Simulation summary

Ba2CuWO6 in I4/mmm | r2SCAN and HSE06 | low-frequency dielectric constant: 23
TeO2 in P-1 | r2SCAN | low-frequency dielectric constant: 19; vs experiment: TeO2 (paratellurite, P41212): static permittivity = 23.44 (single crystal, 300 K)
ScGaAl2O6 in C2/c | r2SCAN | low-frequency dielectric constant: 11
CaGe4O9 in C2 | r2SCAN | low-frequency dielectric constant: 12
Li3Al(BO3)2 in P-1 | r2SCAN | low-frequency dielectric constant: 6; vs experiment: static permittivity = 4.9 (ceramic, at 16.9 GHz, sintered at 700 C)
Zr3SnO8 in I-42m | r2SCAN | low-frequency dielectric constant: 65
Rb2Be2Si2O7 in Pnn2 | r2SCAN | low-frequency dielectric constant: 6
Cs3Bi2Cl9 in P-3m1 | r2SCAN and r2SCAN+rVV10 | low-frequency dielectric constant: 9